First-principles data

PBEsol on HSE06 geometries run on beta-gallia, cadmium-for-gallium substitution, charge 0, spin 1/2, on the Ga site with 6 O at a mean 2.00 Å, about C1 symmetry, nucleus: Cd with 6 O at 2.11 to 2.26 Å, part of the defect, 2.17 Å from the atom with the most spin (remark: the isotropic part lacks core polarization) finished: A_iso(¹¹¹Cd) = 204 MHz, axial hyperfine parameter b of ¹¹¹Cd (defined by A∥ = a + 2b) = -53.4 MHz